{"compound": "NbPRu", "space_group": "Pnma", "method": "PET-OMat-S (machine-learned potential)", "formation energy [eV per atom]": -0.82}
{"compound": "In3Ni7", "space_group": "C2/m", "method": "BLYP", "remark": "doubtful: it includes the strain energy of another functional's geometry", "formation energy [eV per atom]": 0.13}
{"compound": "BiSc2Se", "space_group": "R-3m", "method": "DFT-PBEsol", "formation energy [eV per atom]": -1.19}
{"compound": "Ac4Cd4AsP3O4", "space_group": "I4mm", "method": "SevenNet-0 (machine-learned potential)", "formation energy [eV per atom]": -1.80}
{"compound": "Ge2LaPt", "space_group": "Cmcm", "method": "mBEEF", "formation energy [eV per atom]": -1.06}
{"compound": "BiGePd", "space_group": "C2/m", "method": "optPBE-vdW", "remark": "doubtful: it includes the strain energy of another functional's geometry", "formation energy [eV per atom]": -0.16}
{"compound": "AuInZr", "space_group": "P-62m", "method": "PET-OMat-S (machine-learned potential)", "formation energy [eV per atom]": -0.43}
{"compound": "LaPdSn2", "space_group": "Cmcm", "method": "DFT-r2SCAN", "formation energy [eV per atom]": -0.85}
{"compound": "Bi4SeY5", "space_group": "I4/m", "method": "DFT-r2SCAN", "formation energy [eV per atom]": -1.31}
{"compound": "Mo4Cr9", "space_group": "R-3m", "method": "PET-OMat-S (machine-learned potential)", "formation energy [eV per atom]": 0.11}
{"compound": "RuOsTe4", "space_group": "P2/m", "method": "r2SCAN+SOC", "remark": "doubtful: it includes the strain energy of another functional's geometry", "formation energy [eV per atom]": -0.26}
{"compound": "Cs2PbS4Zn2", "space_group": "C2/m", "method": "DFT-PBEsol", "formation energy [eV per atom]": -0.92}
{"compound": "O2Se", "space_group": "Pmc21", "method": "MACE-MPA-0+D3(BJ) (machine-learned potential)", "formation energy [eV per atom]": -0.92, "measured": "O2Se (P42/mbc): formation enthalpy -230 kJ/mol (298 K)"}
{"compound": "ordered In0.5Al0.5P0.5Sb0.5", "space_group": "P3m1", "method": "r2SCAN+rVV10", "remark": "doubtful: it includes the strain energy of another functional's geometry", "formation energy [eV per atom]": -0.24}
{"compound": "ordered Hg0.2Zn0.8Se0.2Te0.8", "space_group": "Cm", "method": "PET-MAD-S 1.6 (machine-learned potential)", "formation energy [eV per atom]": -0.55}
{"compound": "Bi4Ni3PtTi3", "space_group": "Cm", "method": "DFT-PBEsol", "formation energy [eV per atom]": -0.34}